Simulation summary

a Si dangling bond (backed by two Si and one O) near the interface of SiO2 on Si(001), 1.2 Å into the Si from interface 1, total charge +1, reaction: Si-H + H on an anion → bare Si + H2; r²SCAN (remark: one path at one site in one model; the reactants have a lower arrangement; only H's modes are counted; the same calculation in HSE06 missed its lab check); zero-point energy of the transition state minus that of the reactant state, with hydrogen -0.167 eV; ΔZPE of the forward barrier for D -0.118 eV; ΔE_ZPE,rev (H) 0.027 eV; change in reverse barrier height due to zero-point energy, D case 0.019 eV; zero-point vibrational energy (ZPVE) correction to the energy of reaction, with H -0.195 eV; reaction ZPE change, products minus reactants, with D -0.138 eV
threefold-coordinated Si with back bonds to one Ge, one O and one Si near the interface of HfO2/SiO2 on Si-strained Si0.5Ge0.5(001), 0.4 Å into the Si0.5Ge0.5 from interface 4, the lower (001) face of Si0.5Ge0.5 against SiO2, total charge 0, reaction: Si• + H2O → Si-OH + H; r²SCAN (remark: one path at one site in one model; the released atom ends up bonded, not free; more than one step, with one saddle converged; only H's modes are counted; not checked against measurements); zero-point energy of the transition state minus that of the reactant state, with hydrogen -0.219 eV; ΔZPE of the forward barrier for D -0.155 eV; ΔE_ZPE,rev (H) -0.124 eV; change in reverse barrier height due to zero-point energy, D case -0.088 eV; zero-point vibrational energy (ZPVE) correction to the energy of reaction, with H -0.096 eV; reaction ZPE change, products minus reactants, with D -0.068 eV
silicon dangling bond back-bonded to three nitrogen atoms near the interface of Si3N4 on polar Al0.25Ga0.75N faces, 1.0 Å into the amorphous Si3N4 from interface 2, the N face, (000-1), of Al0.25Ga0.75N against Si3N4, total charge 0, reaction: Si-H + NH3 → Si-NH2 + H2; r²SCAN (remark: one path at one site in one model; only H's modes are counted; not checked against measurements); zero-point energy of the transition state minus that of the reactant state, with hydrogen -0.179 eV; ΔZPE of the forward barrier for D -0.127 eV; ΔE_ZPE,rev (H) -0.028 eV; change in reverse barrier height due to zero-point energy, D case -0.020 eV; zero-point vibrational energy (ZPVE) correction to the energy of reaction, with H -0.152 eV; reaction ZPE change, products minus reactants, with D -0.107 eV
step Ir(acac)3* → Ir(acac)2* + acac* on the (111) face of iridium precovered by 3.7 NH adsorbates per nm², 1.61 nm² cell, acac: acetylacetonate; rev-vdW-DF2 (remark: the layer has a lower arrangement that the search missed; the search may have missed a lower arrangement of the layer); ZPE correction to the forward barrier -0.09 eV